formula  space group  case  theory  remark  result
Mg6ZnO7  R-3m, No. 166  +2.4% equibiaxial strain in (0001)  PET-MAD-S 1.6+D3(BJ) (machine-learned potential)  -  E_strain 12.85 meV/atom; avg. in-plane stress (+ = tension) 8.896 GPa
ZrNbN2  I4_1/amd, No. 141  +3% equibiaxial strain in (001)  DFT (r2SCAN)  doubtful: it includes the strain energy of another functional's geometry  E_strain -8.204 meV/atom
Si2GeSn  R3m  +2.4% uniaxial strain along [1-100], other dimensions held  DFT (r2SCAN)  -  E_strain 5.687 meV/atom; uniaxial tensile stress (negative in compression) 3.144 GPa
TiHfO4  Cmmm, No. 65  +0.8% equibiaxial strain in (001)  SevenNet-l3i5 (machine-learned potential)  -  E_strain 1.546 meV/atom; avg. in-plane stress (+ = tension) 2.620 GPa
Ge3Si3N8  R3, No. 146  ε = -3.6% along [0001], all other strain components zero  MACE-MPA-0 (machine-learned potential)  -  E_strain 19.76 meV/atom; uniaxial tensile stress (negative in compression) -16.89 GPa
Sc3AlN4  Pm, No. 6  -3% equibiaxial strain in (010), other strain components zero  hybrid DFT (HSE06)  doubtful: it includes the strain energy of another functional's geometry  E_strain 14.30 meV/atom
Bi7As3  Cm, No. 8  -3% equibiaxial strain in (010), other strain components zero  DFT-PBE  -  E_strain 16.25 meV/atom; avg. in-plane stress (+ = tension) -2.591 GPa
Sn2P  I41/amd  +2.25% biaxial strain in the (001) plane  PET-MAD-S 1.6 (machine-learned potential)  -  E_strain 6.937 meV/atom; avg. in-plane stress (+ = tension) 2.089 GPa
CuCr4AlTe8  F-43m  +2.4% uniaxial strain along [110], other dimensions held  MACE-MPA-0 (machine-learned potential)  -  E_strain 3.784 meV/atom; uniaxial tensile stress (negative in compression) 1.930 GPa
CuAu-ordered Ga2AsSb  P-4m2, No. 115  +3% equibiaxial strain in (001)  PBE+D3(BJ)  -  E_strain 13.17 meV/atom; avg. in-plane stress (+ = tension) 2.454 GPa
ideal β-cristobalite silica  -  uniaxial [111] strain of -2.4%  DFT-PBE  -  E_strain 6.674 meV/atom; uniaxial tensile stress (negative in compression) -4.912 GPa
Pt2Pb7Sn  Cm, No. 8  +1% equibiaxial strain in (001), other strain components zero  PET-OMAD-S (machine-learned potential)  -  E_strain 1.843 meV/atom; avg. in-plane stress (+ = tension) 1.084 GPa
GeSi2O6  C222, No. 21  uniaxial [001] strain of +1%  PET-OMat-S (machine-learned potential)  -  E_strain 0.391 meV/atom; uniaxial tensile stress (negative in compression) 0.828 GPa
AlIn2GaAs4  P-42m, No. 111  uniaxial [001] strain of +0.8%  DFT-PBEsol  -  E_strain 0.294 meV/atom; uniaxial tensile stress (negative in compression) 0.482 GPa
Hg3In2S6  P3m1  +1% uniaxial strain along [11-20]  rev-vdW-DF2  -  E_strain 0.226 meV/atom; uniaxial tensile stress (negative in compression) 0.274 GPa
CsCl-type RbI  Pm-3m  +2% biaxial strain in the (001) plane, other dimensions held  DFT (r2SCAN)  -  E_strain 3.088 meV/atom; avg. in-plane stress (+ = tension) 0.641 GPa
Ba2TiSnO6  P4mm, No. 99  uniaxial [110] strain of +1.5%  PET-MAD-S 1.6+D3(BJ) (machine-learned potential)  -  E_strain 2.310 meV/atom; uniaxial tensile stress (negative in compression) 3.601 GPa
6H-SiC  P63mc  +1.6% biaxial strain in the (0001) plane, other dimensions held  PET-OMAD-S (machine-learned potential)  -  E_strain 9.267 meV/atom; avg. in-plane stress (+ = tension) 8.680 GPa
orthorhombic lanthanum tantalate  -  +3% equibiaxial strain in (001), other strain components zero  PET-MAD-S 1.6 (machine-learned potential)  -  E_strain 23.09 meV/atom; avg. in-plane stress (+ = tension) 8.430 GPa
molybdenum diselenide  -  ultrathin sheet, +1% in-plane biaxial strain  DFT-PBEsol  -  E_strain 2.423 meV/atom; mean normal membrane stress (tension positive) 1.387 N/m
tetragonal spinel manganese(II,III) oxide  -  uniaxial [001] strain of -0.75%  MACE-MPA-0 (machine-learned potential)  not the ground state  E_strain 0.151 meV/atom; uniaxial tensile stress (negative in compression) -0.536 GPa
TaNbO4  Pmmm, No. 47  ε = +2.4% along [010], all other strain components zero  DFT (r2SCAN)  doubtful  E_strain 11.05 meV/atom
TaSi5C6  P3m1, No. 156  +3% equibiaxial strain in (0001), other strain components zero  PET-OMat-S (machine-learned potential)  -  E_strain 30.25 meV/atom; avg. in-plane stress (+ = tension) 13.47 GPa
Zr2HfSnTe8  -  ultrathin sheet, -1.6% in-plane biaxial strain  MACE-MPA-0 (machine-learned potential)  -  E_strain 3.442 meV/atom; mean normal membrane stress (tension positive) -0.725 N/m
hexagonal cadmium telluride  -  -2% equibiaxial strain in (11-20)  SevenNet-l3i5+D3(BJ) (machine-learned potential)  -  E_strain 3.859 meV/atom; avg. in-plane stress (+ = tension) -0.821 GPa
AlIn2Ga3As6  P31m, No. 157  [11-20]–[0001] shear strain: +4.5%  CHGNet 0.3.0+D3(BJ) (machine-learned potential)  -  E_strain 0.740 meV/atom; shearing stress (τ) 0.278 GPa
LaYTa2O8  C2, No. 5  -2.4% equibiaxial strain in (100)  SevenNet-l3i5 (machine-learned potential)  -  E_strain 11.85 meV/atom; avg. in-plane stress (+ = tension) -6.176 GPa
w-boron nitride  P6_3mc, No. 186  uniaxial [11-20] strain of +3%  MACE-MPA-0 (machine-learned potential)  -  E_strain 12.22 meV/atom; uniaxial tensile stress (negative in compression) 21.73 GPa
In3GaTe4  P3m1  +2% biaxial strain in the (0001) plane  DFT (LDA)  -  E_strain 5.306 meV/atom; avg. in-plane stress (+ = tension) 1.256 GPa
Sn2GeSiO8  Cmmm, No. 65  uniaxial [001] strain of -1.2%  rigid-ion Morse (force field)  -  E_strain 1.662 meV/atom; uniaxial tensile stress (negative in compression) -4.304 GPa
B1 sodium fluoride  -  +2% equibiaxial strain in (001)  MACE-MPA-0 (machine-learned potential)  -  E_strain 2.706 meV/atom; avg. in-plane stress (+ = tension) 1.563 GPa
Mo12Pt2AgAl  P2/m, No. 10  -2% equibiaxial strain in (010)  EAM (force field)  -  E_strain 19.18 meV/atom; avg. in-plane stress (+ = tension) -9.675 GPa